initially bare Si(100), with buckled dimers (p(2×2)), then modified (added H: 5.1 per nm²), recoil ejection of SiH from the surface, kick along the outward normal to the group SiH as a whole, which has 3 Si-Si bonds to the surface and whose Si lies 1.39 Å below the highest atom, 1.18 nm² cell at 0 K by r²SCAN (remark: on a coarse k-mesh that may miss the band edges) -> calculated band gap of the slab (before the kick) 1.06 eV